First-principles data

- monoclinic ZrO2(010) sandwiched between TiN(001) electrodes with an excess of 5.5 O atoms/nm², Ti atom (bonded to 5 N at 2.00 to 2.38 Å, 1 O at 2.20 Å and 1 Cl at 2.39 Å; bonded to the added Cl; in the electrode's outer plane) at Cl on O's site (2.1 Å into the monoclinic ZrO2(010) from the electrode's outer plane) in a stack: PBEsol ΔSCF on r2SCAN geometries (remark: atoms' shifts narrowly missed their lab check; one small model of the interface) core-level Ti 2p binding-energy shift (relative to the same atom without the defect) -0.57 eV, initial-state part of the Ti 2p shift (relative to the same atom without the defect) -0.46 eV, final-state (screening) part of the Ti 2p shift (relative to the same atom without the defect) -0.11 eV
- rutile TiO2 (P4_2/mnm), Zr replacing Ti, charge 0, atom: Ti with 6 O at 1.92 to 1.99 Å, 3.0 Å from the defect: r2SCAN ΔSCF (remark: such values missed their lab check, which had only other elements) core-level Ti 2p binding-energy shift (relative to the perfect crystal) -0.09 eV, initial-state part of the Ti 2p shift (relative to the perfect crystal) -0.13 eV, final-state (screening) part of the Ti 2p shift (relative to the perfect crystal) 0.04 eV
- a-Al2O3 between two TiN(001) contacts (5.2 extra O/nm²), Ti atom (bonded to 4 N at 2.02 to 2.15 Å and 2 O at 2.03 to 2.22 Å; 2.2 Å from the defect's centre; in the electrode's outer plane) at an N vacancy (in the electrode's outer plane) in a stack: LAK ΔSCF on r2SCAN geometries (remark: atoms' shifts narrowly missed their lab check; one small model of the interface; the stack has a lower, rebuilt form; includes a wider rearrangement of the stack; atoms move off their sites) core-level Ti 2p binding-energy shift (relative to the same atom without the defect) -0.06 eV
- a-HfO2 between two TiN(001) contacts (5.2 extra O/nm²), Ti atom (bonded to 1 F at 1.92 Å and 5 N at 2.08 to 2.17 Å; bonded to the added F; in the electrode's outer plane) at F on O's site (1.9 Å into the amorphous HfO2 from the electrode's outer plane) in a stack: PBEsol ΔSCF on r2SCAN geometries (remark: atoms' shifts narrowly missed their lab check; one small model of the interface; the stack has a lower, rebuilt form) core-level Ti 2p binding-energy shift (relative to the same atom without the defect) 0.05 eV, initial-state part of the Ti 2p shift (relative to the same atom without the defect) 0.55 eV, final-state (screening) part of the Ti 2p shift (relative to the same atom without the defect) -0.50 eV
- a-HfO2 and a-SiO2 between two TiN(001) electrodes (+1.7 O/nm²), Ti atom (bonded to 5 N at 2.02 to 2.16 Å and 1 F at 2.23 Å; bonded to the added F; in the electrode's outer plane against the amorphous SiO2) at F on O's site (2.1 Å into the amorphous SiO2 from the electrode's outer plane) in a stack: LAK ΔSCF on r2SCAN geometries (remark: atoms' shifts narrowly missed their lab check; one small model of the interface) core-level Ti 2p binding-energy shift (relative to the same atom without the defect) -0.76 eV
- amorphous SiO2 between TiN(001) electrodes with 1.7 more O per nm², Ti atom (bonded to 1 O at 1.78 Å and 5 N at 2.08 to 2.38 Å; bonded to the added O; 0.3 Å outside the electrode's outer plane) at interstitial O (2.0 Å into the amorphous SiO2 from the electrode's outer plane) in a stack: r2SCAN ΔSCF (remark: atoms' shifts narrowly missed their lab check; one small model of the interface) core-level Ti 2p binding-energy shift (relative to the same atom without the defect) 0.79 eV
- beta-Si3N4, Ti-H pair (Ti_Si–H_i), charge -1, atom: Ti with 1 H at 1.73 Å and 4 N at 1.91 to 1.99 Å, part of the defect: HSE06 ΔSCF on r2SCAN geometries (remark: such values missed their lab check, which had only other elements) core-level Ti 2p binding-energy shift (relative to Ti on Si's site at charge 0) -1.16 eV
- tetragonal SrTiO3 (I4/mcm), oxygen–titanium divacancy (Vac_O–Vac_Ti), charge -2, on the O site with 2 Ti at 1.96 Å and 4 Sr at 2.67 to 2.85 Å, atom: Ti with 5 O at 1.78 to 1.95 Å, 2.1 Å from the defect: PBEsol ΔSCF on r2SCAN geometries (remark: such values missed their lab check, which had only other elements) core-level Ti 2p binding-energy shift (relative to the perfect crystal) -0.27 eV
- TiN(111)–orthorhombic Hf0.5Zr0.5O2–TiN(111) sandwich structure with its oxygen content raised by 5.6 atoms/nm², Ti atom (bonded to 3 N at 2.07 to 2.10 Å and 2 O at 2.15 to 2.37 Å; 2.1 Å from the defect's centre; in the electrode's outer plane that the polarization points away from) at an O vacancy (1.3 Å outside the electrode's outer plane that the polarization points away from) in a stack: r2SCAN ΔSCF (remark: atoms' shifts narrowly missed their lab check; one small model of the interface; the oxide has a head-to-head domain wall) core-level Ti 2p binding-energy shift (relative to the same atom without the defect) -0.24 eV
- baddeleyite-type HfO2, Ti-O pair (Ti_Hf–O_i), charge -2, on the O site with 3 Hf at 2.04 to 2.14 Å, atom: Ti with 7 O at 1.88 to 2.41 Å, part of the defect: r2SCAN ΔSCF (remark: such values missed their lab check, which had only other elements; less sure, as charge may have moved towards the hole) core-level Ti 2p binding-energy shift (relative to Ti on Hf's site at charge 0) -0.48 eV, final-state (screening) part of the Ti 2p shift (relative to Ti on Hf's site at charge 0) 0.03 eV
- monoclinic HfO2(001) between Ti3AlC(001) electrodes, Ti atom (bonded to 2 O at 2.11 to 2.48 Å and 3 Al at 2.75 to 3.00 Å; bonded to the added O; in the electrode's outer plane) at O on C's site (2.1 Å into the electrode from the electrode's outer plane) in a stack: LAK ΔSCF on r2SCAN geometries (remark: atoms' shifts narrowly missed their lab check; one small model of the interface; the stack's own moments are left out) core-level Ti 2p binding-energy shift (relative to the same atom without the defect) -0.23 eV